Compound  Space group  Method  Result
NbNi4Ga3  Im-3m  DFT-r2SCAN  theoretical density 8.79 g/cc; E$_{compound}$ − E$_{competing}$ phases 146 meV per atom; cohesion energy 4.45 eV/atom; density of states at the Fermi level 0.69 per eV per atom
Sr$_7$Au$_3$  P6$_3$mc  DFT-r2SCAN  theoretical density 5.19 g/cc; E$_{compound}$ − E$_{competing}$ phases -1 meV per atom; cohesion energy 2.82 eV/atom; density of states at the Fermi level 0.70 per eV per atom
Ta$_2$MoS$_6$  Cm  DFT-r2SCAN  theoretical density 6.03 g/cc; E$_{compound}$ − E$_{competing}$ phases -8 meV per atom; cohesion energy 5.50 eV/atom
Cs2Cu2TiSe4  P42/mcm  r2SCAN+rVV10  theoretical density 5.20 g/cc; E$_{compound}$ − E$_{competing}$ phases -61 meV per atom; cohesion energy 3.99 eV/atom